Within r²SCAN, Hf4Zr16O37S (space group No. 1) is found to have a mass per unit volume of 6.48 g/cm3, an energy relative to the most stable decomposition products of 80 meV per atom and a cohesive energy of 7.45 eV atom⁻¹.
Within PBEsol, ScWC (space group No. 74) is found to have a mass per unit volume of 9.46 g/cm3, an energy relative to the most stable decomposition products of 128 meV per atom and a DOS(E_F) of 0.49 per eV per atom.
LaCdAsO (space group R-3m) was studied in HSE06, where its theoretical VBM–CBM gap equals 1.64 eV.
Be2GaGeSiN5 (space group No. 21) was studied in DD-RSH-CAM with spin-orbit coupling, where its offset of the lowest direct gap above the band gap calculated with DD-RSH-CAM equals 0.06 eV.